* Cu₂InAlTe₄ (I-42m, #121): r2SCAN+rVV10 electrons per atom (filled shells, Cu 3d) 9.8, band centre from the valence band top (filled shells, Cu 3d) -2.20 eV, electrons per atom (filled shells, In 5s) 1.2, band centre from the valence band top (filled shells, In 5s) -6.44 eV, electrons per atom (filled shells, In 5p) 1.7, electrons per atom (filled shells, Al 3p) 1.8
* monoclinic penkvilksite (Na₂TiSi₄O₁₁·2H₂O): DFT-r2SCAN electrons per atom (filled shells, O 2p) 5.1, band centre from the valence band top (filled shells, O 2p) -2.61 eV
* BaMgBe₂F₈ (C2/m, #12): DFT-r2SCAN electrons per atom (filled shells, Ba 5p) 5.9, band centre from the valence band top (filled shells, Ba 5p) -8.78 eV, electrons per atom (filled shells, F 2p) 5.7, band centre from the valence band top (filled shells, F 2p) -1.69 eV
* YMgInSe₃ (Cmcm, #63): r2SCAN+rVV10 electrons per atom (filled shells, Y 4d) 1.8, electrons per atom (filled shells, In 5s) 1.9, band centre from the valence band top (filled shells, In 5s) -3.04 eV, electrons per atom (filled shells, In 5p) 0.9, electrons per atom (filled shells, Se 4p) 4.9, band centre from the valence band top (filled shells, Se 4p) -2.32 eV
* Y4CuAg (P4/mmm): DFT-r2SCAN electrons per atom (filled shells, Y 4d) 2.1, band centre from the Fermi level (filled shells, Y 4d) -1.38 eV, electrons per atom (filled shells, Cu 3d) 9.7, band centre from the Fermi level (filled shells, Cu 3d) -3.16 eV, electrons per atom (filled shells, Ag 4d) 9.7, band centre from the Fermi level (filled shells, Ag 4d) -5.30 eV
* Hf2RuRh (Fm-3m): DFT-r2SCAN electrons per atom (filled shells, Hf 5d) 2.8, band centre from the Fermi level (filled shells, Hf 5d) -3.36 eV, electrons per atom (filled shells, Ru 4d) 7.4, band centre from the Fermi level (filled shells, Ru 4d) -3.04 eV, electrons per atom (filled shells, Rh 4d) 8.3, band centre from the Fermi level (filled shells, Rh 4d) -3.60 eV
* Pt₂GaSn (Pnma, #62): DFT-r2SCAN electrons per atom (filled shells, Sn 5s) 1.4, band centre from the Fermi level (filled shells, Sn 5s) -7.70 eV, electrons per atom (filled shells, Sn 5p) 2.4, band centre from the Fermi level (filled shells, Sn 5p) -3.98 eV
* BaBiBSe₄ (C2/m, #12): r2SCAN+rVV10 electrons per atom (filled shells, Se 4p) 4.6, band centre from the valence band top (filled shells, Se 4p) -2.12 eV
* ScCu₂Ge₂ (P4/nmm, #129): DFT-r2SCAN electrons per atom (filled shells, Ge 4p) 3.3, band centre from the Fermi level (filled shells, Ge 4p) -3.67 eV
* C14H18N2O4S (P-1): r2SCAN+rVV10 electrons per atom (filled shells, N 2p) 3.3, band centre from the valence band top (filled shells, N 2p) -5.33 eV, electrons per atom (filled shells, S 3p) 1.7, band centre from the valence band top (filled shells, S 3p) -7.41 eV
* SrAg₂Zn₂ (P4/nmm, #129): DFT-r2SCAN electrons per atom (filled shells, Ag 4d) 9.9, band centre from the Fermi level (filled shells, Ag 4d) -5.16 eV, electrons per atom (filled shells, Zn 3d) 10, band centre from the Fermi level (filled shells, Zn 3d) -7.52 eV
* ThZnAsN (R-3m): DFT-r2SCAN electrons per atom (filled shells, As 4s) 1.7, band centre from the valence band top (filled shells, As 4s) -10.94 eV, electrons per atom (filled shells, As 4p) 4.4, band centre from the valence band top (filled shells, As 4p) -2.72 eV, electrons per atom (filled shells, N 2p) 3.9, band centre from the valence band top (filled shells, N 2p) -2.67 eV
* Y5CuW8O32 (C2): DFT-r2SCAN electrons per atom (filled shells, O 2p) 4.8, band centre from the valence band top (filled shells, O 2p) -4.88 eV
* La2Pt2O5 (P42/m): DFT-r2SCAN electrons per atom (filled shells, O 2p) 4.8, band centre from the valence band top (filled shells, O 2p) -3.73 eV
* Ca₂MgAl₃ (R-3m, #166): DFT-r2SCAN electrons per atom (filled shells, Al 3p) 2.9, band centre from the Fermi level (filled shells, Al 3p) -2.41 eV
* YCuGa (P6₃/mmc, #194): DFT-r2SCAN electrons per atom (filled shells, Ga 4p) 2.7, band centre from the Fermi level (filled shells, Ga 4p) -2.03 eV